* MgCdSTe (#160), +0.5% (11-20) biaxial strain: GGA-PBE (remark: doubtful) direction-averaged optical dielectric constant 6.335, mean long-wavelength refractive index 2.517
* TiIrO4 (Cmmm): MACE-MPA-0 (machine-learned potential) E<sub>form</sub> -1.95 eV/atom
* ζ-FeZn<sub>13</sub>, +1.6% (001) biaxial strain, out-of-plane dimension fixed: PET-OMAD-S (machine-learned potential) strain energy per atom 4.425 meV atom⁻¹, average in-plane stress (tensile positive) 3.098 GPa
* Al2B2N3P (P3m1): PET-OMat-S (machine-learned potential) bulk modulus 189 GPa